Calculated properties

| crystal | space group | case | theory | remark | result |
|---|---|---|---|---|---|
| a-InGaZnO4 cooled at a rate of 270 × 10¹² K/s | - | H atom (of a hydroxyl; nearest O at 0.992 and 1.73 Å; its O has In at 2.18 Å (which has 6 O), In at 2.23 Å (6 O)) at interstitial H (charge -1; as a hydroxyl; nearest metals Zn at 2.6 Å, In at 2.6 Å, In at 2.7 Å, Ga at 3.0 Å and In at 3.4 Å) | r²SCAN | such values missed their lab check, which had only other elements; a learned potential made the glass; metals trap two of the electrons, and in HSE06 such forms are almost never as stable as charge +1 | ²H quadrupole coupling constant C_Q 0.212 MHz; electric field gradient asymmetry parameter 0.12 |
| amorphous indium gallium zinc oxide with an atomic ratio of In:Ga:Zn = 1:3:6 | - | O atom (neighbours Ga at 1.93 Å (which has 4 O), Zn at 1.96 Å (3 O), Zn at 1.97 Å (4 O), In at 2.25 Å (6 O); 2.26 Å from the defect) at an O vacancy (charge 0; the missing O was bonded to 2 In, 1 Ga and 1 Zn; nearest metals Zn at 1.8 Å, In at 1.8 Å, Ga at 2.3 Å, In at 2.6 Å and Zn at 3.3 Å), broadening width 1 eV, energies corrected to reproduce the experimental peak in ZnO | r2SCAN with half a core hole | such values missed their lab check; a learned potential made the glass; it may ionize in a larger cell | photon energy at which the O K-edge absorption cross section first reaches 0.25 Mb 531.87 eV; O K-edge XAS intensity-weighted average energy (IWAE, 528–548 eV) 538.90 eV; position of the 1st of 4 absorption peaks at the O K edge 535.9 eV; energy of the 2nd of 4 peaks in the O K-edge XANES 538.0 eV; energy position of peak 3 of 4 in the O K-edge absorption spectrum 541.4 eV; photon energy of the 4th of 4 absorption maxima at the oxygen K edge 545.8 eV |
| cubic Y2O3 | Ia-3 | Ta_i defect | HSE | a lower state may be missing; an unsure finite-size correction; a charge may not be stable; this method missed its lab check on levels | zero-phonon line energy E_ZPL for capture of a hole by the defect with charge +4 2.88 eV; lattice reorganization energy λ (h⁺ capture, initial q = +4) 1.12 eV; mean energy of the phonons coupled to hole capture by a centre of charge +4 64 meV; S (Huang–Rhys, lower bound) for h⁺ capture at q = +4 17.6; classical hole capture barrier (q = +4) 0.69 eV; emission maximum assuming radiative hole capture by a center of charge +4 1.76 eV |
| NH2/NH-terminated β-Si3N4(0001) (6.0 NH2 nm⁻², 6.0 NH nm⁻²) | - | band of the antisymmetric Mo-F stretch of F bonded to Mo (mixed with the motion of the slab's own bonds; wag of NH2 bonded to Si; one mode per cell) at the reacting site after the step N-H* + MoF6 → N-MoF5* + HF, 1.5 nm² surface cell | GGA-PBEsol | the product may have lower forms | mean length of the bonds involved in the stretch 1.895 angstrom |